DFT results

| formula | case | theory | remark | solution energy (taking up rutile SnO2 and giving off monoclinic ZrO2) [eV per Sn] |
|---|---|---|---|---|
| freestanding (001)-oriented ZrO₂ thin film 6 cation layers thick, cut from the ferroelectric orthorhombic Pca2_1 phase | polar axis along c, 1×2 supercell (53 Å²) with 2 OH⁻ adsorbed on the positive surface and 2 H⁺ on the negative, 1 Sn substituting for Zr in the positive surface's outermost cation layer | PBEsol on r2SCAN+rVV10 geometries | not checked against measurements | -0.111 |